Computed values

| Compound | Space group | Case | Method | Vacuum work function [eV] |
|---|---|---|---|---|
| BaInO6Te (11-20) | P312, trigonal | 5.5 Å film | HSE | 7.73 |